Computed values

tetragonal ZrAgGe$_{2}$ (zirconium silver germanide) (P4/nmm)
functional: DFT-r2SCAN
compression modulus: 116 GPa